monoclinic Ca3Cu4Sn7 (C2/m) by r²SCAN -> Cu–Sn nearest-neighbor distance 2.61 Å, Ca–Cu nearest-neighbor distance 3.18 Å, Ca–Sn nearest-neighbor distance 3.20 Å
monoclinic La3Zn4In7 (C2/m) by r²SCAN -> Zn–In nearest-neighbor distance 2.63 Å, La–Zn nearest-neighbor distance 3.27 Å
orthorhombic CoRuRh4 (Pmmm) by r²SCAN -> d_NN(Rh–Rh) 2.57 Å, Co–Rh nearest-neighbor distance 2.64 Å, Ru–Rh nearest-neighbor distance 2.66 Å
tetragonal Cs2PdI6 (I4/mmm) by r2SCAN+rVV10 -> Pd–I nearest-neighbor distance 2.65 Å, d_NN(I–I) 2.90 Å, Cs–I nearest-neighbor distance 3.92 Å
orthorhombic Mg2MnRuAs2 (Ibam) by r²SCAN -> Mn–As nearest-neighbor distance 2.54 Å, Ru–As nearest-neighbor distance 2.56 Å, Mg–As nearest-neighbor distance 2.68 Å
monoclinic Pt2TiAl (C2/m) by r²SCAN -> Pt–Al nearest-neighbor distance 2.58 Å, d_NN(Ti–Ti) 2.60 Å
rhombohedral LaAgAl2 (R-3m) by r²SCAN -> Ag–Al nearest-neighbor distance 2.72 Å, La–Ag nearest-neighbor distance 3.29 Å, La–Al nearest-neighbor distance 3.30 Å
VCoAs (P-62m) by r²SCAN -> Co–As nearest-neighbor distance 2.32 Å, V–As nearest-neighbor distance 2.50 Å